harmonic free energies on RPBE//rev-vdW-DF2 predicts that N overlayer of adatoms on Si-terminated Mo₅Si₃(110) (1.01 nm² cell) (remark: not checked against measurements; rough, and ignores reactions) has an equilibrium coverage (200 °C, under 10 Pa of N2) of 0.0 per nm², an equilibrium coverage (300 °C, under 10 Pa of N2) of 0.0 per nm² and an equilibrium coverage (400 °C, under 10 Pa of N2) of 0.0 per nm².

harmonic free energies on RPBE//rev-vdW-DF2 gives surface-bound CO on the mixed Co/Si-terminated (110) plane of CoSi₂ (1.21 nm² cell) (remark: not checked against measurements; rough, and ignores reactions) an equilibrium coverage (200 °C, under 10 Pa of CO) of 4.9 per nm², an equilibrium coverage (300 °C, under 10 Pa of CO) of 4.9 per nm² and an equilibrium coverage (400 °C, under 10 Pa of CO) of 0.0 per nm².

harmonic free energies on RPBE//rev-vdW-DF2 gives an adlayer of atomic H on Al/Cu-terminated θ-CuAl2(101) (1.41 nm² cell) (remark: not checked against measurements; rough, and ignores reactions) an equilibrium coverage (200 °C, under 10 Pa of H2) of 0.0 per nm², an equilibrium coverage (300 °C, under 10 Pa of H2) of 0.0 per nm² and an equilibrium coverage (400 °C, under 10 Pa of H2) of 0.0 per nm².

harmonic free energies on RPBE//rev-vdW-DF2 predicts that adsorbed NH₃ on the Ni-terminated (100) surface of δ-Ni₂Si (axis setting b < a < c) (1.05 nm² cell) (remark: not checked against measurements; rough, and ignores reactions) has an equilibrium coverage (200 °C, under 10 Pa of NH3) of 0.0 per nm², an equilibrium coverage (300 °C, under 10 Pa of NH3) of 0.0 per nm² and an equilibrium coverage (400 °C, under 10 Pa of NH3) of 0.0 per nm².

harmonic free energies on RPBE//rev-vdW-DF2 predicts that a layer of atomically adsorbed fluorine on the (110) face of tetragonal MoSi₂ terminated by molybdenum and silicon (1.25 nm² cell) (remark: not checked against measurements; rough, and ignores reactions; a lower bound, as no denser layer was counted) has an equilibrium coverage (200 °C, under 10 Pa of F2) of 16.8 per nm², an equilibrium coverage (300 °C, under 10 Pa of F2) of 16.8 per nm² and an equilibrium coverage (400 °C, under 10 Pa of F2) of 16.8 per nm².

harmonic free energies on rev-vdW-DF2 predicts that the H* adlayer on C54-TiSi₂(131) (Si/Ti termination, a < b < c) (1.11 nm² cell) (remark: not checked against measurements; rough, and ignores reactions) has an equilibrium coverage (200 °C, under 10 Pa of H2) of 0.0 per nm², an equilibrium coverage (300 °C, under 10 Pa of H2) of 0.0 per nm² and an equilibrium coverage (400 °C, under 10 Pa of H2) of 0.0 per nm².

harmonic free energies on r2SCAN+rVV10//rev-vdW-DF2 gives AlF adlayer on the Ir(111) surface (1.03 nm² cell) (remark: not checked against measurements; rough, and ignores reactions) an equilibrium coverage (200 °C, under 10 Pa of AlF) of 14.5 per nm², an equilibrium coverage (300 °C, under 10 Pa of AlF) of 14.5 per nm² and an equilibrium coverage (400 °C, under 10 Pa of AlF) of 14.5 per nm².

harmonic free energies on r2SCAN+rVV10//rev-vdW-DF2 predicts that the CO(ads) layer on ZrSi₂(021) (Si-term., c < a < b) (0.92 nm² cell) (remark: not checked against measurements; rough, and ignores reactions) has an equilibrium coverage (200 °C, under 10 Pa of CO) of 0.0 per nm², an equilibrium coverage (300 °C, under 10 Pa of CO) of 0.0 per nm² and an equilibrium coverage (400 °C, under 10 Pa of CO) of 0.0 per nm².